DFT results

At the RPBE level, Sn at the Σ3 (111)[1-10] symmetric tilt grain boundary in fcc Rh (one solute atom per 0.75 nm²) (remark: the same calculation in r2SCAN missed its lab check) shows an impurity segregation energy from substitutional solution in bulk rhodium, energetically most favourable site (negative if bound) of -0.03 eV.